First-principles data

[MACE-MPA-0 (machine-learned potential)] Mn2Pd3Ni3 (P-4m2), Cu substituting for Mn (next to 4 Ni and 8 Pd), 1 in 8: substitution energy = 0.5 eV
[DFT-PBEsol] BiNb6Sb (Pm-3, #200), point defect Si(Sb), sublattice concentration 1/4: substitution energy = -0.1 eV
[PET-OMat-S (machine-learned potential)] Pd8PI (P-4, #81), point defect Te(P), sublattice concentration 1/4: substitution energy = 1.5 eV
[PW91] GeSi2N4 (Cc, #9), point defect C(N) (site 4 of 4), sublattice concentration 1/16 (remark: doubtful: it includes the strain energy of another functional's geometry): substitution energy = 3.0 eV
[DFT (LDA)] Y2GeSiO7 (Cm, #8), point defect F(O) (site 5 of 5), sublattice concentration 1/21 (remark: doubtful: it includes the strain energy of another functional's geometry): substitution energy = 2.1 eV
[DFT-PBE] CuTi2S4 (I41/amd), Ga substituting for Cu, 1 in 4: substitution energy = 0.1 eV
[DFT-PBE] SnSrN2 (P4/nmm, #129), point defect Bi(Sn), sublattice concentration 1/8: substitution energy = 2.0 eV
[WC] ordered W0.5Mo0.5O3 (P4mm, #99), point defect Ta(Mo), sublattice concentration 1/4 (remark: doubtful: it includes the strain energy of another functional's geometry): substitution energy = -1.2 eV
[r²SCAN+D3(BJ)-ATM] AlGaIn5N7 (Cm, #8), point defect As(N) (site 2 of 7), sublattice concentration 1/21 (remark: doubtful: it includes the strain energy of another functional's geometry): substitution energy = 1.7 eV
[DFT-PBE] ordered Ga0.5Al1.5BN3 (Cm, #8), point defect Pb(Al) (site 3 of 3), sublattice concentration 1/9 (remark: doubtful: it includes the strain energy of another functional's geometry): substitution energy = 7.3 eV
[DFT-PBEsol] ordered In0.5Al0.5Sb (R3m, #160), point defect Sn(Sb) (next to 3 Al and 1 In), sublattice concentration 1/14 (remark: doubtful): substitution energy = 0.7 eV
[PET-OMAD-S (machine-learned potential)] platinum(IV) selenide (PtSe2), point defect Sb(Pt) in a sheet, sublattice concentration 1/12: substitution energy = 0.4 eV
[DFT-r2SCAN] Hg3SeTe2 (I-4m2, #119), point defect S(Se), sublattice concentration 1/5: substitution energy = 0.2 eV
[DFT-r2SCAN] Ga4PN3 (P-43m, #215), point defect C(N), sublattice concentration 1/12: substitution energy = 2.7 eV
[DFT-PBEsol] Cu2YBaO5 (P4/mmm, #123), point defect Li(Cu), sublattice concentration 1/8 (remark: doubtful: it includes the strain energy of another functional's geometry): substitution energy = -1.7 eV
[DFT-PBE] 6H-carborundum, point defect Al(Si) (site 2 of 3), sublattice concentration 1/24: substitution energy = 1.6 eV
[DFT-r2SCAN] ordered Ta1.5Nb0.5O5 (Amm2, #38), point defect N(O) (site 3 of 6), sublattice concentration 1/20 (remark: doubtful: it includes the strain energy of another functional's geometry): substitution energy = 5.1 eV
[MACE-MPA-0+D3(BJ) (machine-learned potential)] strontium disilicide (SrSi2) (P4132, #213), point defect Ni(Si), sublattice concentration 1/16: substitution energy = -0.7 eV
[PET-OMat-S+D3(BJ) (machine-learned potential)] SnZrS2Se2 (Pm, #6), point defect I(Se) (next to 2 Sn and 1 Zr), sublattice concentration 1/8: substitution energy = -0.5 eV
[DFT-PBEsol] tungsten silicide (WSi2) (Immm, #71), point defect In(Si), biaxial ε_∥ = -0.5% on (100), doping level 1/18: substitution energy = 2.7 eV
[DFT-r2SCAN] Sn2S3Se (Imm2), P substituting for Se, 1 in 4 (remark: doubtful: it includes the strain energy of another functional's geometry): substitution energy = 2.0 eV
[PBE+D3(BJ)] MoSnS4 (P-6m2, #187), point defect P(S) (next to 3 Mo), sublattice concentration 1/16: substitution energy = 1.3 eV
[DFT-PBE] tetraaluminium tricarbide (Al4C3) (C2/m, #12), point defect Pb(Al) (site 1 of 2), biaxial ε_∥ = +1.2% on (11-20), doping level 1/16 (remark: doubtful): substitution energy = 5.3 eV
[r²SCAN+D3(BJ)] 3C-germanium carbide, point defect Ga(Ge), sublattice concentration 1/16 (remark: doubtful: it includes the strain energy of another functional's geometry): substitution energy = 1.1 eV